| Crystal | Case | Functional | Remark | Result |
|---|---|---|---|---|
| Rh2 cluster adsorbed on Si(111) with 1 ML H (H to top Si atom ratio of 1:1) | lowest form found, including any reaction with the surface | r2SCAN+rVV10 | it reacts with the surface, and a lower structure may well be missing | smallest Rh-Rh separation within the cluster 2.81 Å; nearest-neighbour distance to surface H 1.73 Å; net Hirshfeld spin moment of the cluster 0.0 Bohr magnetons; adhesion energy relative to the free cluster frozen in its supported geometry (positive = bound) 7.51 eV |
| a 6-atom Rh cluster on W(110) | lowest heaped or upright form | r2SCAN+rVV10 | - | smallest Rh-Rh separation within the cluster 2.51 Å; nearest-neighbour distance to surface W 2.41 Å; Bader charge transfer from the cluster to the support (positive when the cluster loses electrons) -2.72 e; net Hirshfeld spin moment of the cluster 0.0 Bohr magnetons; adhesion energy relative to the free cluster frozen in its supported geometry (positive = bound) 22.19 eV |
| supported Rh_2 cluster on a single layer of WS₂ | lowest heaped or upright form | r2SCAN+rVV10 | - | smallest Rh-Rh separation within the cluster 2.40 Å; nearest-neighbour distance to surface S 2.26 Å; Bader charge transfer from the cluster to the support (positive when the cluster loses electrons) 0.24 e; net Hirshfeld spin moment of the cluster 3.4 Bohr magnetons; adhesion energy relative to the free cluster frozen in its supported geometry (positive = bound) 2.23 eV |
| 5-atom Rh cluster on TiN(111), with a full layer of O in the places of the next N, and H on one O in three | lowest flat-lying form | r2SCAN+rVV10 | its magnetic state differs between methods; an idealized termination; the flat form isn't level | smallest Rh-Rh separation within the cluster 2.44 Å; nearest-neighbour distance to surface O 2.02 Å; Bader charge transfer from the cluster to the support (positive when the cluster loses electrons) 0.49 e; net Hirshfeld spin moment of the cluster 7.2 Bohr magnetons; adhesion energy relative to the free cluster frozen in its supported geometry (positive = bound) 3.27 eV |
| supported Rh_3 cluster on bare GaN(101̄0) | lowest heaped or upright form | r2SCAN+rVV10 | the heaped form may be barely stable, or a saddle | smallest Rh-Rh separation within the cluster 2.35 Å; nearest-neighbour distance to surface N 2.28 Å; Bader charge transfer from the cluster to the support (positive when the cluster loses electrons) 0.20 e; net Hirshfeld spin moment of the cluster 4.7 Bohr magnetons; adhesion energy relative to the free cluster frozen in its supported geometry (positive = bound) 5.06 eV |
| cluster of 5 Rh atoms on a single layer of 1T-PtSe₂ | lowest heaped or upright form | r2SCAN+rVV10 | - | smallest Rh-Rh separation within the cluster 2.47 Å; nearest-neighbour distance to surface Se 2.30 Å; Bader charge transfer from the cluster to the support (positive when the cluster loses electrons) 0.31 e; net Hirshfeld spin moment of the cluster 2.3 Bohr magnetons; adhesion energy relative to the free cluster frozen in its supported geometry (positive = bound) 7.04 eV |
| supported Rh_5 cluster on bare ZrN(100) | lowest heaped or upright form | r2SCAN+rVV10 | - | smallest Rh-Rh separation within the cluster 2.61 Å; nearest-neighbour distance to surface N 1.99 Å; Bader charge transfer from the cluster to the support (positive when the cluster loses electrons) -2.37 e; net Hirshfeld spin moment of the cluster 0.0 Bohr magnetons; adhesion energy relative to the free cluster frozen in its supported geometry (positive = bound) 14.44 eV |
| Rh2 cluster on freestanding monolayer MoS₂ with one in 16 top S atoms missing | lowest heaped or upright form | r2SCAN+rVV10 | - | smallest Rh-Rh separation within the cluster 2.34 Å; nearest-neighbour distance to surface S 2.25 Å; Bader charge transfer from the cluster to the support (positive when the cluster loses electrons) 0.29 e; net Hirshfeld spin moment of the cluster 3.2 Bohr magnetons; adhesion energy relative to the free cluster frozen in its supported geometry (positive = bound) 2.55 eV |